Computed values

Within DD-PBE0 on HSE06 geometries, a vacancy of Ge next to interstitial O in diamond-cubic Ge (Fd-3m) (at the measured lattice, charge -1, spin 1/2, about Cs symmetry, nucleus: Ge with 4 Ge at 2.45 to 2.49 Å, 4.3 Å from the atom with the most spin) (remark: probably depends on the cell's size; sensitive to the k-mesh; the isotropic part lacks core polarization) is found to have an a_iso(⁷³Ge) of -14.4 MHz and a uniaxial part (A∥ − A_iso)/2 of the Ge-73 hyperfine tensor of -1.60 MHz. Within PBEsol on HSE06 geometries, the V_Si–V_Ge complex in zinc blende Si0.5Ge0.5 (F-43m, cubic) (an ordered alloy, charge -3, spin 1/2, about C1 symmetry, nucleus: Ge with 3 Si at 2.42 to 2.45 Å, 3.41 Å from the atom with the most spin) (remark: sensitive to the k-mesh; the isotropic part lacks core polarization) is found to have an a_iso(⁷³Ge) of -92.9 MHz and a uniaxial part (A∥ − A_iso)/2 of the Ge-73 hyperfine tensor of -4.32 MHz.